crystal & space group & case & theory & result \\
\hline
IrCo5Ni & No. 107 & - & r²SCAN & D(E) averaged from about 0.4 eV below to about 0.4 eV above E_F 0.936 states/eV per atom; spin polarization P close to the Fermi level -52.83 %; largest local magnetic moment (spin contribution) 2.003 μB \\
Si3GeSn2 & No. 156 & biaxially strained by -3% in the (0001) plane & vdW-DF-cx & D(E) averaged from about 0.4 eV below to about 0.4 eV above E_F 0.188 states/eV per atom \\
Pb3Si13 & No. 160 & at 4 gigapascals & PBEsol & D(E) averaged from about 0.4 eV below to about 0.4 eV above E_F 0.178 states/eV per atom \\
SrPtIn & Pnma & - & PBEsol & D(E) averaged from about 0.4 eV below to about 0.4 eV above E_F 0.512 states/eV per atom \\
Fe2AlGe & No. 42 & without spin polarization & BEEF-vdW & D(E) averaged from about 0.4 eV below to about 0.4 eV above E_F 0.907 states/eV per atom \\
Fe11Si & No. 65 & at 9 gigapascals & PBEsol & D(E) averaged from about 0.4 eV below to about 0.4 eV above E_F 0.885 states/eV per atom; spin polarization P close to the Fermi level 22.38 %; largest local magnetic moment (spin contribution) 2.352 μB \\
BaCuO6I & No. 149 & - & WC & D(E) averaged from about 0.4 eV below to about 0.4 eV above E_F 0.547 states/eV per atom \\
Cr6C5 & No. 12 & - & r²SCAN & D(E) averaged from about 0.4 eV below to about 0.4 eV above E_F 0.949 states/eV per atom; G_VRH 135.5 GPa; VRH-averaged elastic modulus E 337.2 GPa; Hill-averaged Poisson ratio 0.244; longitudinal sound speed in the polycrystalline material 8.085 km s⁻¹; transverse wave speed c_T in a polycrystalline solid 4.703 km s⁻¹ \\
Fe7Pt2Co5 & No. 123 & - & r²SCAN & D(E) averaged from about 0.4 eV below to about 0.4 eV above E_F 0.519 states/eV per atom; spin polarization P close to the Fermi level -50.92 %; largest local magnetic moment (spin contribution) 3.122 μB \\
Zr2Sn2FeCo & P4212 & - & MS1 & D(E) averaged from about 0.4 eV below to about 0.4 eV above E_F 0.649 states/eV per atom; spin polarization P close to the Fermi level -12.96 %; largest local magnetic moment (spin contribution) 1.996 μB \\
V6MnCo & No. 65 & at 10 gigapascals & HISS & D(E) averaged from about 0.4 eV below to about 0.4 eV above E_F 0.610 states/eV per atom \\
Cu3AgAl3 & No. 1 & 42% unlike-species pairs, P1 ordering & AM05 & D(E) averaged from about 0.4 eV below to about 0.4 eV above E_F 0.288 states/eV per atom \\